{"formula": "SnCd4Se2Te3", "sg": "R3m", "xc": "r2SCAN meta-GGA", "θD^el [K]": 213.3}
{"formula": "ZnNbSc₂", "sg": "P4/mmm", "xc": "DFT (PBEsol)", "θD^el [K]": 339.0}